When HfSi5C5Sn (No. 156) is calculated with PET-OMat-S (machine-learned potential), the bulk modulus K is 153 GPa.

When Ga4AsP3 (No. 215) is calculated with PBE+D4, the mean atomic volume is 21 Å3/atom.

We ran DFT (r2SCAN) on ZrTi2TaSi8 (C222) and found that its ΔEf is -0.5 eV/atom.

We ran PBE+D3(BJ) on ScSbSe2Te (No. 160) (+2.25% axial strain along [1-100] at fixed cross-section) and found that its reciprocal of the direction-averaged inverse hole effective mass is 0.434 mₑ, its E_strained − E_unstrained is 3.314 meV atom⁻¹ and its applied uniaxial stress (σ > 0 for tension) is 1.804 GPa.

When EuSiAs (No. 62) is calculated with PBE+U, the ΔEf is -0.5 eV/atom.

When B11 ZrAg (P4/nmm) (-1.5% biaxial strain in the (100) plane) is calculated with PET-OMAD-S (machine-learned potential) (remark: without LO-TO splitting), the highest Γ-point phonon frequency is 214 cm⁻¹.

When FeTiSr3O6 (No. 167) is calculated with PBE+U, the largest local magnetic moment (spin contribution) is 3.740 Bohr magnetons.

When Ga5PAs2Sb2 (R3m) (at 1.5 GPa) is calculated with PET-OMAD-S (machine-learned potential), the mean atomic volume is 24 Å3/atom.

When BiPt (No. 194) (with the lattice vectors of PtSn) is calculated with revPBE+SOC, the calculated electronic band gap is 0.0 eV. When unstrained BiPt (B8_1, P63/mmc) is measured, the band gap is 0 eV (a metal, no gap).

When WZr2SnTe8 (No. 156) is calculated with optB88-vdW, the calculated electronic band gap is 0.0 eV.

We ran PBEsol+D3 on SiC (No. 194) and found that its density of states within about 0.2 eV of the Fermi energy is 0.106 states/eV per atom.

We ran DFT (PBEsol) on MoRuHfN3 (No. 107) and found that its ΔEf is -0.6 eV/atom.